Simulation summary

At the LDA level, Fe4Co (space group Fmmm) (+2% uniaxial strain along [010]) shows a density of states within about 0.2 eV of the Fermi level of 0.647 states/eV per atom, a spin polarisation near the Fermi level of -29.45 % and a largest spin moment on one atom of 2.614 μB. At the PET-OMat-S (machine-learned potential) level, ordered Si₀.₅Ge₀.₂₅Sn₀.₂₅ (space group P-4m2) (-2.4% (001) biaxial strain) (remark: without LO-TO splitting) shows a highest zone-center phonon frequency of 375 cm-1. According to PET-OMat-S (machine-learned potential), BeZn₃Te₄ (space group P3m1) (remark: without LO-TO splitting) has a highest zone-center phonon frequency of 450 cm-1. According to PBEsol, a two-dimensional (2D) nanosheet of CrOCl (ε_biax = +0.8% in plane) has an ionization energy of 5.60 eV.